* (001) TiTa surface in #129, 19.3 Å film: LDA (remark: doubtful: it includes the strain energy of another functional's geometry) surface energy 1.79 J/m^2
* (110) TiNb4 surface in #12, 13.0 Å film: r2SCAN surface energy 2.45 J/m^2
* (110) VRh3Ga2 surface in #123, 8.0 Å film: SevenNet-l3i5 (machine-learned potential) surface energy 1.59 J/m^2
* (10-11) Ag4Sn2Se5 surface in #166, 3.6 Å film: BLYP (remark: doubtful: it includes the strain energy of another functional's geometry) surface energy 0.13 J/m^2
* (110) HfRhCuZn surface in #216, 10.9 Å film: r²SCAN+SOC (remark: doubtful: it includes the strain energy of another functional's geometry) surface energy 1.72 J/m^2
* (11-20) RbScTe2 surface in #166, 10.6 Å film: r²SCAN+D3(BJ)-ATM surface energy 0.50 J/m^2
* (010) Ag2CdGeSe3Te surface in #8, 4.2 Å film: PBEsol surface energy 0.43 J/m^2
* (010) Ba2Cu2BiS5 surface in #12, 4.0 Å film: PBEsol surface energy 0.44 J/m^2